V_O–2F complex near the interface of a-SiO<sub>2</sub> on a-InGaZnO<sub>4</sub>, 2.2 Å deep in a-InGaZnO<sub>4</sub>, measured from interface 2
functional: HSE06
remark: one site in one model
net spin moment (charge state 0): 0.00 μB

amorphous HfF<sub>4</sub>, reaction HfI3* + F* → Hf vacancy + HfFI3(g) at a top Hf atom (originally bonded to 6 F), surface unit cell of 1.39 nm²
functional: r²SCAN+rVV10
remark: not checked against measurements; a state may be metastable; one site of one small amorphous model
desorption energy of the etch product: 2.58 eV

elementary step CH<sub>3</sub>C(CH<sub>3</sub>)NH* + * → CH<sub>3</sub>C(CH<sub>3</sub>)N* + H* on Al<sub>3</sub>Ta(110) with Al termination
functional: optB88-vdW//rev-vdW-DF2
remark: not checked against measurements
reaction energy (each species adsorbed separately): -0.25 eV

Ru (0001), bare, (cyclopentadienyl)tris(dimethylamido)hafnium adsorbed on a full inhibitor layer of isopropanol (bound by iPrOH → C3H7O* + ½ H2; 3.8 per nm²), 1.57 nm² surface unit cell
functional: rev-vdW-DF2//r²SCAN+rVV10
remark: not checked against measurements
molecular adsorption energy (negative if bound): -0.54 eV

WSe<sub>2</sub> (4 layers, AbA BcB CaC BcB from bottom to top), stacking order: bottom → top, anions: uppercase
functional: r²SCAN+rVV10
spacing between the facing atomic planes of layers 1 and 2 (from the bottom): 3.281 Å
spacing between the facing atomic planes of layers 2 and 3 (from the bottom): 3.274 Å
spacing between the facing atomic planes of layers 3 and 4 (from the bottom): 3.279 Å

gas-phase dissociative electron attachment e⁻ + SnH2(NMe3) → SnH2⁻ + NMe3
functional: ωB97M-V//ωB97X-D3(BJ)
remark: not checked against measurements
thermochemical threshold energy at 0 K: -0.11 eV

AlH<sub>2</sub>(CH<sub>3</sub>) adsorbed on the Al/Sc-terminated Al<sub>3</sub>Sc(111) surface
functional: detailed balance with unit sticking on RPBE//rev-vdW-DF2
remark: the same calculation in rev-vdW-DF2 missed its lab check on binding energies; some starts fell apart, so it may be short-lived
log10 of the desorption rate constant in s⁻¹ (200 °C): 2.4
log10 of the desorption rate constant in s⁻¹ (300 °C): 4.9
log10 of the desorption rate constant in s⁻¹ (400 °C): 6.6

bare Ru(0001) versus amorphous Si3N4 with 4.3 NH2 and 4.3 NH per nm², initial uptake of bis(ethylcyclopentadienyl)ruthenium after the inhibitor 1,2,4-triazole (100 Pa; a layer with a one-molecule gap in each cell wherever it stays), precursor at 10 Pa
functional: transition-state theory on r²SCAN+rVV10 (no better than guessing on published processes)
remark: this method missed its lab check on sticking probabilities; first steps on ideal surfaces, not a film's selectivity; one patch of a glass that a learned potential made; the slab has a lower form; this approach missed its lab check on selectivity; uptake on Ru(0001) may be too high; uptake on Si3N4 is rough
log10 of the uptake rate on Ru(0001) over that on Si3N4 (150 °C): 24.2
log10 of the uptake rate on Ru(0001) over that on Si3N4 (250 °C): 20.6
log10 of the uptake rate on Ru(0001) over that on Si3N4 (350 °C): 18.1

clean (010)-oriented NiSi surface (Pnma convention, b shorter than a and c), surface Si atom (bonded to 4 Ni and Si, and to As of the adsorbate; 0.1 Å above the adsorbate-free surface's top heavy atom) beside reacted AsH3 (split into AsH (on Ni and Si) and 2 × H (on Si)), 0.89 nm⁻² coverage
functional: r²SCAN on r²SCAN+rVV10 geometries
remark: the thin slab distorts; the surface is metastable, as it has a lower form; other products may be lower
Bader charge of Si (ground state): 0.51 e
Bader charge of Si (with the core hole, counting its charge): -0.38 e

4H-SiC(0001), with one H on each top Si atom, after adsorbing 6.1 H per nm², reaction H(g) → H(surface), surface unit cell of 0.98 nm²
functional: HSE06//r²SCAN+rVV10
remark: r2SCAN+rVV10 missed its lab check on metals; a rebuilt layer, which a real surface needn't reach; on the hexagonally stacked one of this polytype's two terraces
mean reaction energy (from zero up to this coverage): -2.08 eV

Mo [Im-3m], C-C pair (interstitial C), 108-site supercell
functional: r2SCAN
remark: not checked against measurements; the interaction reaches far, so further shells and periodic images may matter
binding energy (of the most stable configuration found, positive if they attract): 0.365 eV

α-cristobalite SiO2(101) with 4.9 single silanols per nm², reaction O-WF5* + H2O → O-WF4(OH)* + HF (co-reactant's ligand exchange; following O-H* + WF6 → O-WF5* + HF; the grafted W is bonded to one O of the surface), 1.63 nm² cell
functional: transition-state theory on RPBE//r²SCAN+rVV10
remark: r2SCAN+rVV10 missed its lab check on barriers
log10 of the rate of crossing the barrier in s⁻¹ (from the gas at 1 Torr, per free site, 100 °C): -12.0
log10 of the rate of crossing the barrier in s⁻¹ (from the gas at 1 Torr, per free site, 200 °C): -9.5
log10 of the rate of crossing the barrier in s⁻¹ (from the gas at 1 Torr, per free site, 300 °C): -7.8
log10 of the rate of crossing the barrier in s⁻¹ (from the gas at 1 Torr, per free site, 400 °C): -6.7
log10 of the rate constant of crossing the barrier in s⁻¹ (from the adsorbed state, 100 °C): -5.5
log10 of the rate constant of crossing the barrier in s⁻¹ (from the adsorbed state, 200 °C): -2.1

amorphous InGaZnO4, O atom (bonded to 1 Ga and 3 Zn; 3.02 Å from the defect) at an O vacancy holding one H (charge -1; as H on metal; the missing O was bonded to 1 Ga and 2 Zn; nearest metals Ga at 1.7 Å, Zn at 1.9 Å, Zn at 2.1 Å, Ga at 3.2 Å and Ga at 3.6 Å)
functional: HSE06 on r²SCAN geometries
remark: such values missed their lab check; a learned potential made the glass; it may ionize in a larger cell; metals trap two of the electrons, and in HSE06 such forms are almost never as stable as charge +1; the sign means little, as η is near 1
quadrupole coupling C_Q of ¹⁷O: -3.19 MHz

OSG network (SiCOH) of composition Si<sub>27</sub>C<sub>18</sub>O<sub>45</sub>H<sub>54</sub> with 1.5 silicon atoms per CH3 group, reaction Si-O + CH3OH → Si-OCH3 + H-O of one molecule with one Si-O bond, representative scissile bond of 1.62 Å, attacked Si center bearing 3 O and 1 C, departing O 2-fold coordinated by Si with a bond angle of 150°
functional: r²SCAN on r²SCAN+rVV10 geometries
remark: the same calculation in r2SCAN+rVV10 missed its lab check on reaction energies; the glass is a bond-switching model
reaction energy (from the free gas and the empty glass, negative if favourable): 0.48 eV

pristine α-Al<sub>2</sub>O<sub>3</sub>(0001), surface Al atom (bonded to 5 O; 0.7 Å below the adsorbate-free surface's top heavy atom) beside reacted AlEt3 (split into C2H5Al (on O) and 2 × C2H5 (on Al)), 0.73 nm⁻² coverage
functional: r²SCAN on r²SCAN+rVV10 geometries
remark: other products may be lower
Bader charge of Al (ground state): 2.48 e
Bader charge of Al (with the core hole, counting its charge): 2.92 e

copper disulphide [Pnnm], (111) surface orientation, [10-1] transport direction, no grain boundaries, purely diffuse surface scattering
functional: r²SCAN + a Boltzmann size-effect model
remark: not checked against measurements; its bulk resistivity comes from a calculation that missed its lab check
thin-film resistivity at 295 K (5 nm thick): 29.6 μΩ cm
thin-film resistivity at 295 K (10 nm thick): 24.5 μΩ cm
thin-film resistivity at 295 K (20 nm thick): 21.9 μΩ cm

bare (100)-oriented silicon surface with asymmetric dimers in a primitive (2×2) pattern, Si atom (bonded to 2 H and 2 N, and to Si of the surface) of intact adsorbed SiH2(NMe2)2, 0.85 nm⁻² coverage
functional: PBEsol ΔSCF on r²SCAN+rVV10 geometries
remark: its lab check passed, but had no case like this; partly dissociated, with a bond stretched by over 18%
core-level Si 2p3/2 binding energy (from the vacuum level of the adsorbate-free surface, calibrated to one measured line): 105.50 eV
core-level Si 2p3/2 binding-energy shift (relative to the substrate's own line): 1.16 eV

bare RuAl(110), F atom (bonded to Si) of intact adsorbed SiF4, coverage 1.00 per nm²
functional: r²SCAN+rVV10
remark: partly dissociated, with a bond stretched by over 18%; at best metastable, as a reacted form is lower
bond length F-Si: 1.58 Å
height above the adsorbate-free surface's top heavy atom: 3.4 Å

step in which adsorbed NH<sub>3</sub> and adsorbed F react to give adsorbed NH<sub>2</sub> and adsorbed HF on Al/Ni-terminated NiAl(110)
functional: rev-vdW-DF2
N-H distance in the transition state (breaking bond): 1.57 Å
H-F distance in the transition state (forming bond): 1.07 Å
magnitude of the transition state's imaginary frequency (rigid slab): 267 cm-1
net Bader charge on the adsorbate in the transition state: -0.84 e
zero-point correction to the forward barrier: -0.12 eV

bare (100)-oriented copper surface, ordered monolayer of the phosphonic acid C6H7O3P (R-PO(OH)2 → RPO3* + H2, R = phenyl)
functional: BEEF-vdW on rev-vdW-DF2 geometries
remark: not checked against measurements; a small difference, which magnifies errors
reaction energy per added molecule (on going from 3.94 to 4.51 per nm², negative if favourable): 1.9 eV
reaction energy per added molecule (on going from 4.51 to 5.26 per nm², negative if favourable): 5.8 eV

reaction TiCl<sub>4</sub>(NH<sub>3</sub>)(g) + e⁻ → TiCl<sub>3</sub>(NH<sub>3</sub>)(g) + Cl⁻(g)
functional: B2GP-PLYP-D3(BJ)//ωB97X-D3(BJ)
remark: not checked against measurements
thermochemical threshold energy at 0 K: -0.12 eV

(130) twin boundary of monoclinic HfO<sub>2</sub>
functional: r2SCAN
remark: not checked against measurements
work of cleaving the perfect crystal on the boundary's planes: 4.90 J/m²

rutile TiO2 [P42/mnm], Ir on Ti's site
functional: HSE06
highest stable charge: 3 e
lowest stable charge: -1 e

gaseous CoCp2, partial pressure 10 Pa in 100 Pa of N<sub>2</sub>
functional: unimolecular rate theory on r²SCAN-D4//PBE0-D3(BJ)
remark: the same calculation in ωB97M-V missed its lab check on main-group rates; a ground state's spin is unsure
log10 of an upper bound on the total one-step unimolecular decomposition rate in s⁻¹ (100 °C): -34.2
log10 of an upper bound on the total one-step unimolecular decomposition rate in s⁻¹ (200 °C): -22.7
log10 of an upper bound on the total one-step unimolecular decomposition rate in s⁻¹ (300 °C): -15.3
log10 of an upper bound on the total one-step unimolecular decomposition rate in s⁻¹ (400 °C): -10.0
temperature at which an upper bound on the total one-step unimolecular decomposition rate reaches 0.01 s⁻¹: 645 °C